Calculated properties

compound & system & functional & remark & result \\
\hline
one H2 molecule on free-standing monolayer h-BN with a four-atom hole (one N and its three neighbours) whose 6 rim atoms are replaced by O & at the transition state for passing through & r²SCAN+rVV10 & - & d(COM–sheet mid-plane) 0.01 Å; lateral offset d$_{∥}$ of the centre of mass relative to the defect centre 0.05 Å; acute angle between the molecule's axis and the sheet's normal 79 degrees; sum of the net atomic Bader charges in the molecule 0.00 e; shortest interatomic distance between the molecule's hydrogen and the sheet's oxygen 2.20 Å; shortest interatomic distance between the molecule's hydrogen and the sheet's boron 2.64 Å \\
[WO$_{2}$(OH)$_{2}$(H$_{2}$O)$_{2}$] in water & octahedral, singlet & B3LYP-D4/C-PCM with 12 explicit outer waters & - & d$_{avg}$(W=O) 1.749 Å; d$_{avg}$(W–OH) 1.935 Å; mean W–O(H2O) bond length 2.311 Å; mean number of H-bonds donated by the solute to the outer waters 5.3; average number of hydrogen bonds accepted from outer-sphere water molecules 5.3 \\
dissociation of CH$_{3}$CH$_{2}$CH$_{2}$* into CH$_{3}$CHCH$_{2}$* and H* on N-terminated ε-TaN(10$\bar{1}$1) & - & r²SCAN+rVV10//rev-vdW-DF2 & not checked against measurements & reaction energy with each species adsorbed separately -0.94 eV \\
zinc-blende Ge$_{0.5}$Si$_{0.5}$ & point defect $\mathrm{N_{i}}$ & r²SCAN with HSE06 band edges & a lower state may be missing & transition level ε(+1/0) measured from the VBM 0.32 eV; transition level ε(+1/0) measured down from the CBM 0.77 eV; transition level ε(0/−1) measured from the VBM 0.64 eV; transition level ε(0/−1) measured down from the CBM 0.46 eV \\